Computed values

[PET-OMat-S (machine-learned potential)] Ga7P6As [R3], neutral Ga vacancy (site 1 of 3), 28-atom cell, from the pure elements: defect formation energy = 4.22 eV